Computed values

hexagonal ScO (P6_3/m) by r²SCAN -> shortest Sc–O distance 2.06 Å
monoclinic Ni2Au2Zn3 (C2/m) by r²SCAN -> free-carrier plasma frequency 5.94 eV, root-mean-square Fermi velocity 6.48 ×10⁵ m/s, figure of merit ρ_0λ 9.46 ×10⁻¹⁶ Ω m², lowest plasma frequency ω_p 5.69 eV, largest principal plasma frequency 6.20 eV, resistivity × MFP along the best axis 8.99 ×10⁻¹⁶ Ω m²
Cs3AgCd2Br8 (P-3m1) by r2SCAN+rVV10 shifted to the HSE06 gap -> n(E ⊥ c) at 589 nm 1.85, index of refraction along c at a wavelength of 589 nm 1.89
orthorhombic Y6CoSn2 (Imm2) by r²SCAN -> ⟨q_Bader⟩(Y) 1.27 e, ⟨q_Bader⟩(Co) -2.96 e, ⟨q_Bader⟩(Sn) -2.34 e
orthorhombic AgBiSF2 (Cmcm) by r²SCAN -> ΔH_f -1.45 eV per atom
La2PtGa3 (Pmm2) by r²SCAN -> unscreened free-carrier plasma energy ħω_p 3.02 eV, lowest unscreened intraband plasma energy over electric-field directions 2.61 eV, ħω of the lowest plasmon 13.01 eV, localised surface plasmon Q factor (−ε_1/ε_2) for 633 nm light 0.03, solar absorptance α_s (opaque) 45 %, daylight transmission at 10 nm thickness 37 %
triclinic C12H10Cl3N2Sb (P-1) by r2SCAN+rVV10 -> electron effective mass in a direction tilted 10 degrees from the a axis 1.9 m_e, m_e* at 11° from the (010) plane normal 4.1 m_e
C10H18MgN12O6 (P-1) by r2SCAN+rVV10 -> m_e* 5.80 m_e